a dielectric-dependent hybrid + spin-orbit coupling run on BaZrO3/SrZr0.75Hf0.25O3 on a (001) BaZrO3 substrate finished: valence band step from SrZr0.75Hf0.25O3 to BaZrO3 = 0.194 eV, theoretical band gap Eg of BaZrO3 = 5.163 eV, theoretical band gap Eg of SrZr0.75Hf0.25O3 = 5.846 eV
a dielectric-dependent hybrid + spin-orbit coupling run on K0.5Ag0.5TaO3/BiScO3 on a (001) K0.5Ag0.5TaO3 substrate finished: valence band step from BiScO3 to K0.5Ag0.5TaO3 = -0.702 eV, theoretical band gap Eg of K0.5Ag0.5TaO3 = 3.584 eV, theoretical band gap Eg of BiScO3 = 3.577 eV
a dielectric-dependent hybrid + spin-orbit coupling run on KNbO3/BiGaO3 on PbTiO3(001) finished: valence band step from BiGaO3 to KNbO3 = -0.706 eV, theoretical band gap Eg of KNbO3 = 2.958 eV, theoretical band gap Eg of BiGaO3 = 3.101 eV
a dielectric-dependent hybrid + spin-orbit coupling run on β-AlGaO3/β-AlIn0.5Ga0.5O3 on a (−201) β-Al1.25In0.25Ga0.5O3 substrate (remark: this method failed a lab check: barrier for holes) finished: valence band step from β-AlIn0.5Ga0.5O3 to β-AlGaO3 = -0.496 eV
HSE06 + spin-orbit coupling run on CdSTe (Te fraction 0.0625)/In0.3125Ga0.6875As0.9375Sb0.0625 on a (110) InP substrate finished: valence band step from In0.3125Ga0.6875As0.9375Sb0.0625 to CdS0.9375Te0.0625 = -1.217 eV, theoretical band gap Eg of CdS0.9375Te0.0625 = 1.797 eV, theoretical band gap Eg of In0.3125Ga0.6875As0.9375Sb0.0625 = 0.516 eV
a dielectric-dependent hybrid + spin-orbit coupling run on β-Al0.5In0.5GaO3/β-(Al0.125Ga0.875)2O3 on a (001) β-Ga2O3 substrate (remark: this method failed a lab check: barrier for holes) finished: valence band step from β-(Al0.125Ga0.875)2O3 to β-Al0.5In0.5GaO3 = 0.195 eV
HSE06 + spin-orbit coupling run on ZnS0.1875Se0.3125Te0.5/Al0.375Ga0.625As0.375Sb0.625 on a (110) InAs0.3125P0.6875 substrate finished: valence band step from Al0.375Ga0.625As0.375Sb0.625 to ZnS0.1875Se0.3125Te0.5 = -0.764 eV, theoretical band gap Eg of ZnS0.1875Se0.3125Te0.5 = 1.743 eV, theoretical band gap Eg of Al0.375Ga0.625As0.375Sb0.625 = 1.110 eV
HSE06 + spin-orbit coupling run on In0.0625Ga0.9375N/Al0.5625Ga0.4375N on ZnO(0001) (remark: this method failed a lab check: barrier for holes) finished: valence band step from Al0.5625Ga0.4375N to In0.0625Ga0.9375N = 0.264 eV
a dielectric-dependent hybrid + spin-orbit coupling run on KNbO3/KTa0.75Sb0.25O3 on PrScO3(001) finished: valence band step from KTa0.75Sb0.25O3 to KNbO3 = 0.351 eV, theoretical band gap Eg of KNbO3 = 2.821 eV, theoretical band gap Eg of KTa0.75Sb0.25O3 = 3.997 eV
HSE06 + spin-orbit coupling run on Al0.3125Ga0.6875N/GaN on GaN(0001) (remark: this method failed a lab check: barrier for holes) finished: valence band step from GaN to Al0.3125Ga0.6875N = -0.239 eV
a dielectric-dependent hybrid + spin-orbit coupling run on β-(Al0.375Ga0.625)2O3/β-Al0.5In0.5GaO3 on a (010) β-Ga2O3 substrate (remark: this method failed a lab check: barrier for holes) finished: valence band step from β-Al0.5In0.5GaO3 to β-(Al0.375Ga0.625)2O3 = -0.212 eV
a dielectric-dependent hybrid + spin-orbit coupling run on La0.5Y0.5ScO3/BaTiO3 on a (001) La0.5Y0.5ScO3 substrate finished: valence band step from BaTiO3 to La0.5Y0.5ScO3 = -0.324 eV, theoretical band gap Eg of La0.5Y0.5ScO3 = 6.313 eV, theoretical band gap Eg of BaTiO3 = 3.183 eV